First-principles data

compound  system  method  remark  result
In-Ga-Zn oxide (amorphous, 2:3:1 metal atomic ratio)  12 Zn atoms, quenched sample no. 2, free of defects  r2SCAN meta-GGA  not checked against measurements; a learned potential made the glass  mean initial-state 1s binding energy of the 9 Zn atoms bound to 4 O minus that of all Zn atoms -0.05 eV; mean initial-state 1s binding energy of the 3 Zn atoms bound to 5 O minus that of all Zn atoms 0.14 eV
amorphous In-Zn oxide (In:Zn = 1:2)  48 Zn atoms, defect-free, quenched sample 2  r2SCAN meta-GGA  not checked against measurements; a learned potential made the glass  mean initial-state 1s binding energy of the 39 Zn atoms bound to 4 O minus that of all Zn atoms 0.01 eV; mean initial-state 1s binding energy of the 7 Zn atoms bound to 5 O minus that of all Zn atoms -0.29 eV